First-principles data

HSE06 on r2SCAN geometries gives interstitial H (charge 0; as H on metal; nearest metals Zn at 1.7 Å, Zn at 1.8 Å, Ga at 3.1 Å, Zn at 3.4 Å and Ga at 3.6 Å) in a-InGaZnO4 (low density, 5.53 g/cc) (remark: not checked against measurements; a learned potential made the glass; the structure isn't a minimum in HSE06; this form is never the stable one in HSE06) a standard deviation of the whole ESR pattern from In, Ga and H hyperfine splittings of 12.2 mT, a standard deviation of the whole ESR pattern from In, Ga and H hyperfine splittings (without the nucleus that adds most) of 2.4 mT and a participation ratio of the spin (as a share of a cell of about 170 atoms) of 0.031.

LAK on r2SCAN geometries predicts that an O vacancy (charge +1; the missing O was bonded to 2 In, 1 Ga and 1 Zn; nearest metals Ga at 1.9 Å, In at 2.1 Å, Zn at 2.5 Å, In at 2.7 Å and Ga at 3.0 Å) in amorphous In-Ga-Zn oxide (In:Ga:Zn = 1:1:2) (remark: not checked against measurements; a learned potential made the glass; this form is never the stable one in HSE06) has a standard deviation of the whole ESR pattern from In, Ga and H hyperfine splittings of 84.8 mT, a standard deviation of the whole ESR pattern from In, Ga and H hyperfine splittings (without the nucleus that adds most) of 45.9 mT and a participation ratio of the spin (as a share of a cell of about 160 atoms) of 0.073.

LAK on r2SCAN geometries predicts that an O vacancy (charge +1; the missing O was bonded to 2 Ga and 1 Zn; nearest metals Ga at 1.6 Å, Zn at 1.8 Å, Ga at 2.1 Å, Zn at 3.4 Å and Zn at 3.4 Å) in amorphous Ga-Zn oxide (Ga:Zn = 1:5) (remark: not checked against measurements; a learned potential made the glass; this form is never the stable one in HSE06) has a standard deviation of the whole ESR pattern from In, Ga and H hyperfine splittings of 68.8 mT, a standard deviation of the whole ESR pattern from In, Ga and H hyperfine splittings (without the nucleus that adds most) of 1.3 mT and a participation ratio of the spin (as a share of a cell of about 150 atoms) of 0.053.

HSE06 on r2SCAN geometries gives an O vacancy (charge +1; the missing O was bonded to 1 Ga and 2 Zn; nearest metals Ga at 1.7 Å, Zn at 2.0 Å, Zn at 2.3 Å, Ga at 3.2 Å and Ga at 3.5 Å) in gallium zinc oxide (amorphous, 1 Ga per 2 Zn) (remark: not checked against measurements; a learned potential made the glass; this form is never the stable one in HSE06) a standard deviation of the whole ESR pattern from In, Ga and H hyperfine splittings of 74.5 mT, a standard deviation of the whole ESR pattern from In, Ga and H hyperfine splittings (without the nucleus that adds most) of 0.8 mT and a participation ratio of the spin (as a share of a cell of about 160 atoms) of 0.039.